Simulation summary

Crystal; Symmetry; Theory; Result
Br₆Rb₂Th; P2₁/c; r2SCAN+rVV10; "highest Γ-point phonon frequency without LO–TO splitting 194 1/cm; frequency of the most intense Raman mode in the 120–400 cm⁻¹ range 186 1/cm; dS/dΩ of the strongest Raman line within 120–400 cm⁻¹ 146.1 10⁻⁹ per cm and steradian; combined scattering efficiency of all Raman peaks from 120 to 400 cm⁻¹ (longitudinal optical phonons omitted) 150.0 10⁻⁹ per cm and steradian; area of the most intense Raman band in the 120–400 cm⁻¹ range as a percentage of the full-spectrum area 29 %"
C₃HfLi₂N₆; R3̄c; DFT-r2SCAN; "highest Γ-point phonon frequency without LO–TO splitting 2288 1/cm; frequency of the most intense Raman mode in the 120–400 cm⁻¹ range 283 1/cm; dS/dΩ of the strongest Raman line within 120–400 cm⁻¹ 511.5 10⁻⁹ per cm and steradian; combined scattering efficiency of all Raman peaks from 120 to 400 cm⁻¹ (longitudinal optical phonons omitted) 926.8 10⁻⁹ per cm and steradian; area of the most intense Raman band in the 120–400 cm⁻¹ range as a percentage of the full-spectrum area 30 %"
H₂Hf₂Pd; I4/mmm; DFT-r2SCAN; "highest Γ-point phonon frequency without LO–TO splitting 1209 1/cm; wavenumber of the softest optical phonon 99 1/cm; vibrational frequency of H with all other atoms fixed 1150 1/cm"
LaOs₃Si₂; P6/mmm; DFT-r2SCAN; "highest Γ-point phonon frequency without LO–TO splitting 477 1/cm; wavenumber of the softest optical phonon 42 1/cm; in-phase vibration frequency of La and its periodic replicas 85 1/cm"
As₂BaPd; Cmcm; DFT-r2SCAN; "highest Γ-point phonon frequency without LO–TO splitting 192 1/cm; wavenumber of the softest optical phonon 37 1/cm; in-phase vibration frequency of Ba and its periodic replicas 91 1/cm"
YAg5; P6/mmm; DFT-r2SCAN; "highest Γ-point phonon frequency without LO–TO splitting 227 1/cm; wavenumber of the softest optical phonon -27 1/cm"
F₂O₂Xe; Cmcm; r2SCAN+rVV10; "highest Γ-point phonon frequency without LO–TO splitting 872 1/cm; frequency of the most intense Raman mode in the 120–400 cm⁻¹ range 303 1/cm; dS/dΩ of the strongest Raman line within 120–400 cm⁻¹ 41.6 10⁻⁹ per cm and steradian; combined scattering efficiency of all Raman peaks from 120 to 400 cm⁻¹ (longitudinal optical phonons omitted) 117.7 10⁻⁹ per cm and steradian; area of the most intense Raman band in the 120–400 cm⁻¹ range as a percentage of the full-spectrum area 2 %"
Y3Pd8Sb4; Fm-3m; DFT-r2SCAN; "highest Γ-point phonon frequency without LO–TO splitting 197 1/cm; wavenumber of the softest optical phonon 48 1/cm; in-phase vibration frequency of Y and its periodic replicas 135 1/cm"
Au₄Ga₄Na; I422; DFT-r2SCAN; "highest Γ-point phonon frequency without LO–TO splitting 236 1/cm; wavenumber of the softest optical phonon 35 1/cm; in-phase vibration frequency of Na and its periodic replicas 75 1/cm"
lithium tetrabromoaluminate (LiAlBr₄); I4̄; DFT-r2SCAN; "highest Γ-point phonon frequency without LO–TO splitting 395 1/cm; frequency of the most intense Raman mode in the 120–400 cm⁻¹ range 206 1/cm; dS/dΩ of the strongest Raman line within 120–400 cm⁻¹ 113.6 10⁻⁹ per cm and steradian; combined scattering efficiency of all Raman peaks from 120 to 400 cm⁻¹ (longitudinal optical phonons omitted) 121.1 10⁻⁹ per cm and steradian; area of the most intense Raman band in the 120–400 cm⁻¹ range as a percentage of the full-spectrum area 41 %"
K₂Li₂P₄Th₃; P3̄m1; r2SCAN+rVV10; "highest Γ-point phonon frequency without LO–TO splitting 445 1/cm; wavenumber of the softest optical phonon 44 1/cm; in-phase vibration frequency of K and its periodic replicas 76 1/cm"
Ca₂H₆Os; Fm3̄m; DFT-r2SCAN; "highest Γ-point phonon frequency without LO–TO splitting 1972 1/cm; wavenumber of the softest optical phonon 171 1/cm; in-phase vibration frequency of H and its periodic replicas 1221 1/cm"